Computed values

DD-PBE0 on HSE06 geometries predicts that B on Si's site next to interstitial Cr in diamond cubic Si (Fd-3m) (charge 0, spin 5/2, about C3v symmetry, nucleus: Cr with 1 B at 2.25 Å and 9 Si at 2.47 to 2.79 Å, part of the defect and with the most spin) (remark: not checked against measurements) has a chromium-53 nuclear quadrupole coupling constant (NQCC) of 5.96 MHz.
DD-PBE0 on HSE06 geometries predicts that Cr on Ga's site in InGaZnO4 (P2/m) (Ga and Zn ordered in rows, charge +1, spin 1, about Cs symmetry, nucleus: Cr with 5 O at 1.75 to 2.09 Å, part of the defect and with the most spin) (remark: not checked against measurements) has a chromium-53 nuclear quadrupole coupling constant (NQCC) of 31.5 MHz.
HSE predicts that Cr on Si's site in 4H-SiC (P63mc) (4H polytype, charge +1, spin 1/2, on the hexagonal site of Si, about C1 symmetry, nucleus: Cr with 4 C at 1.89 to 1.90 Å, part of the defect and with the most spin) (remark: not checked against measurements) has a chromium-53 nuclear quadrupole coupling constant (NQCC) of -26.4 MHz and a quadrupolar asymmetry parameter η_Q of 0.81.
DD-PBE0 on HSE06 geometries predicts that chromium replacing silicon in β-Si3N4 (#176) (charge -2, spin 2, about Cs symmetry, nucleus: Cr with 4 N at 1.94 to 2.00 Å, part of the defect and with the most spin) (remark: not checked against measurements; the sign means little, as η is near 1) has a chromium-53 nuclear quadrupole coupling constant (NQCC) of 37.5 MHz.